First-principles data

r2SCAN+rVV10 predicts that Sn(OH)Cl3·3H2O in P21/c has a ⟨q_Bader⟩(Sn) of 2.39 e, a ⟨q_Bader⟩(O) of -1.25 e, a ⟨q_Bader⟩(H) of 0.64 e and a ⟨q_Bader⟩(Cl) of -0.61 e. r2SCAN+rVV10 gives La4YS4 in I4/m a ⟨q_Bader⟩(La) of 1.40 e, a ⟨q_Bader⟩(Y) of 0.92 e and a ⟨q_Bader⟩(S) of -1.63 e.